Calculated properties

* monoclinic NiFe₃O₅F [P2₁/c]: r²SCAN+U volumetric mass density 5.26 g/cm³, energy above the lowest-energy combination of other phases 32 meV/atom
* orthorhombic K₂PtSe₂ [Immm]: PBE magnetic moment per atom 0.0 μB per atom
* orthorhombic B₇C₂N₇ [Fmm2]: PBE magnetic moment per atom 0.0 μB per atom
* hexagonal ScCu₄Be [P6̄m2]: r2SCAN V/N 13 Å3/atom